According to B2GP-PLYP-D3(BJ)//ωB97X-D3(BJ), the gas-phase dissociative ionization e⁻ + 4-NCC6H4NH2 → C7H4N (SMILES N#Cc1cc[c]cc1) + NH2⁺ + 2 e⁻ (parent molecule: 4-aminobenzonitrile) (remark: this method's mean absolute error is over its lab check's limit) has a 0 K thermochemical limit for the reaction of 15.61 eV.

At the r²SCAN-D4//ωB97X-D3(BJ) level, the reaction SbH2(NH2)(g) + e⁻ → SbH(NH2)(g) + H⁻(g) (remark: not checked against measurements) shows a 0 K thermochemical limit for the reaction of 1.92 eV.

At the PBE0-D3(BJ)//ωB97X-D3(BJ) level, dissociative electron attachment to gas-phase C2F3 yielding C2F2⁻ + F (parent molecule: trifluorovinyl radical) (remark: not checked against measurements) shows a 0 K thermochemical limit for the reaction of 2.73 eV.

At the B2GP-PLYP-D3(BJ)//ωB97X-D3(BJ) level, the gas-phase ion-pair formation e⁻ + nBuOH → nBu⁺ (rearranged) + OH⁻ + e⁻ (parent molecule: 1-butanol) (remark: not checked against measurements) shows a 0 K thermochemical limit for the reaction of 9.19 eV.

At the CCSD(T)//ωB97X-D3(BJ) level, the dipolar dissociation (DD) channel e⁻ + RuO2Br2 → O⁻ + [RuOBr2]⁺ + e⁻ (gas phase) (remark: not checked against measurements; some of this molecule's thresholds have a large triples correction) shows a 0 K thermochemical limit for the reaction of 12.03 eV.

According to ωB97M-V//ωB97X-D3(BJ), dissociative electron attachment to gas-phase SiH3(OH) yielding SiH2(OH)⁻ + H (remark: not checked against measurements) has a 0 K thermochemical limit for the reaction of 2.71 eV.

According to B2GP-PLYP-D3(BJ)//ωB97X-D3(BJ), the gas-phase dissociative electron attachment e⁻ + SnH3(NMe2) → SnH2(NMe2) + H⁻ (remark: not checked against measurements) has a 0 K thermochemical limit for the reaction of 2.38 eV.

At the B2GP-PLYP-D3(BJ)//ωB97X-D3(BJ) level, the Co⁺ + H⁻ ion-pair channel in gas-phase electron–CoH collisions (remark: not checked against measurements; spin-contaminated; an electronic state is unsure) shows a 0 K thermochemical limit for the reaction of 8.75 eV.